Computed values

compound & symmetry & system & functional & surface energy γ [J/m^2] \\
\hline
tetragonal scheelite BiVO4 & I41/a & (101) surface, 4.7 Å film & HSE06 & 0.12 \\